Simulation summary

Within SevenNet-l3i5 (machine-learned potential), CsAgTe (space group P63/mmc) is found to have a lowest optical phonon at the zone centre (negative if imaginary) of 27.27 cm⁻¹.

Re3S3Se2Te (space group P3m1) was studied in r2SCAN+D3(BJ) (remark: doubtful), where its volume equals 19.8 Å³/atom.

Within DFT (r2SCAN), SrMg2As2 (space group C2/m) is found to have a lattice constant a of 7.638 Å, a lattice constant b of 4.411 Å, a lattice constant c of 7.420 Å, a density of 3.800 g/cm³, a mean distance to the nearest neighbour of 2.779 Å and a mean distance from Sr to its 6 nearest neighbours of 3.209 Å.

V3Cu2 (space group I4/mmm) was studied in DFT (r2SCAN), where its volume equals 12.5 Å³/atom.

Within hybrid DFT (HSE06), Cr5Te (space group Cmmm) (at 8 GPa) is found to have a density of states within about 0.2 eV of the Fermi level of 0.307 states/eV per atom.

Within DFT (LDA), Ti2Ta4N3 (space group Cm) is found to have a density of states within about 0.2 eV of the Fermi level of 0.332 states/eV per atom.

Within HISS, ordered ZnS0.5Te0.5 (space group P3m1) (-1.2% isotropic strain within the (11-20) plane) is found to have a volume of 23.5 Å³/atom.

MnCoNi4 (space group Pmm2) (at 20 GPa) was studied in MEAM (force field), where its lowest optical phonon at the zone centre (negative if imaginary) equals 117.7 cm⁻¹.

Nb2AsP (space group Cm) was studied in DFT (PBEsol), where its bulk modulus equals 189 GPa.

Within hybrid DFT (HSE06), Ba2Hg (space group I4/mmm) is found to have a lowest optical phonon at the zone centre (negative if imaginary) of 54.03 cm⁻¹.

Within DFT (LDA), AgScS2 (space group P3m1) is found to have a mean electron mass of 0.76 m_e.

beta-NaS (space group P63/mmc) (+3% biaxial strain in the (0001) plane) was studied in GLLB-SC, where its calculated band gap equals 3.04 eV.